{"formula": "the gas-phase reaction PH2(SiMe3) → PH2 + SiMe3", "xc": "ωB97M-V//PBE0-D3(BJ)", "DH_298 (bond dissociation enthalpy) [kJ mol⁻¹]": 322.6, "ΔG (298 K, 1 bar) [kJ mol⁻¹]": 275, "ΔG (500 K, 1 bar) [kJ mol⁻¹]": 243, "ΔG (700 K, 1 bar) [kJ mol⁻¹]": 212}